DFT results

## second intermediate in the aqueous cleavage of the Si-N bond of SiF2-NH in the ring SiF2NH(SiH2NH)3 (a cluster model of silicon nitride) by water, 3 further explicit waters, in pure water, associative path; at this point: adduct
B3LYP-D4/C-PCM results
Si-N distance (bond to the leaving group): 1.744 Å
Si-O distance (new bond): 1.675 Å
angle between the new bond and the bond to the leaving group: 120 degrees

## rutile GeO$_2$ (space group P4$_2$/mnm), Os replacing Ge (OsGe), charge 0, spin 1, about D2h symmetry, nucleus: Ge with 6 O at 1.88 to 1.91 Å, 3.44 Å from the atom with the most spin, mean of 4 alike
PBEsol on HSE06 geometries results
quadrupole coupling eQVzz/h of ⁷³Ge: 14.2 MHz
net spin on the atom (in its Voronoi cell): 0.000 electrons